crystal; symmetry; theory; atomic volume [Å3/atom]
Al1 As1 Ga1 Sb1; P3m1, trigonal; r2SCAN; 26